DFT-r2SCAN gives CrPd6Te (P4/mmm) a states at the Fermi level per eV per atom of its element (Cr 3d) of 1.67, a states at the Fermi level per eV per atom of its element (Pd 4d) of 0.81, a states at the Fermi level per eV per atom of its element (Te 5s) of 0.053 and a states at the Fermi level per eV per atom of its element (Te 5p) of 0.71.
DFT-r2SCAN predicts that Al3 Ca2 Pt2 (C2/m) has a states at the Fermi level per eV per atom of its element (Ca 3d) of 0.28, a states at the Fermi level per eV per atom of its element (Pt 5d) of 0.13 and a states at the Fermi level per eV per atom of its element (Al 3p) of 0.33.
r²SCAN+rVV10 gives Ce2 K2 Pu1 S6 (C2/m) a states at the Fermi level per eV per atom of its element (Ce 5d) of 0.009, a states at the Fermi level per eV per atom of its element (Ce 4f) of 4.86, a states at the Fermi level per eV per atom of its element (Pu 6d) of 0.011, a states at the Fermi level per eV per atom of its element (Pu 5f) of 2.45 and a states at the Fermi level per eV per atom of its element (S 3p) of 0.011.
DFT-r2SCAN gives Ag7 F12 Pd1 (R-3) a states at the Fermi level per eV per atom of its element (Ag 4d) of 0.44, a states at the Fermi level per eV per atom of its element (Pd 4d) of 0.042 and a states at the Fermi level per eV per atom of its element (F 2p) of 0.13.
DFT-r2SCAN gives Au5 Cu4 Pd2 (P-1) a states at the Fermi level per eV per atom of its element (Pd 4d) of 0.29, a states at the Fermi level per eV per atom of its element (Cu 3d) of 0.10 and a states at the Fermi level per eV per atom of its element (Au 5d) of 0.081.
DFT-r2SCAN gives Mo1 V1 (Cmmm) a states at the Fermi level per eV per atom of its element (V 3d) of 0.99 and a states at the Fermi level per eV per atom of its element (Mo 4d) of 0.39.
DFT-r2SCAN predicts that LaNiRhGa (R3m) has a states at the Fermi level per eV per atom of its element (La 5d) of 0.50, a states at the Fermi level per eV per atom of its element (La 4f) of 0.064, a states at the Fermi level per eV per atom of its element (Ni 3d) of 0.45, a states at the Fermi level per eV per atom of its element (Rh 4d) of 0.35, a states at the Fermi level per eV per atom of its element (Ga 4s) of 0.030 and a states at the Fermi level per eV per atom of its element (Ga 4p) of 0.38.
DFT-r2SCAN predicts that τ-Nb2Co21B6 has a states at the Fermi level per eV per atom of its element (Nb 4d) of 0.42, a states at the Fermi level per eV per atom of its element (Co 3d) of 0.80 and a states at the Fermi level per eV per atom of its element (B 2p) of 0.16.